Simulation summary

Calculations on Sc6CoNi3Zn2 (space group I4mm) (+1.6% biaxial strain in the (001) plane, other dimensions held) with DFT (r2SCAN) yield a lowest zone-center optical phonon frequency (negative if imaginary) of 75.46 1/cm.

Calculations on trigonal Zn4BeMgSe6 (space group P3m1) with DFT (r2SCAN) yield a lowest zone-center optical phonon frequency (negative if imaginary) of 31.96 1/cm, an average lattice thermal conductivity at room temperature of 10.73 W/mK, a phonon thermal conductivity κph in the plane normal to c at room temperature of 12.13 W/mK and a mean phonon thermal conductivity κph at room temperature, excluding phonon-isotope scattering of 11.20 W/mK.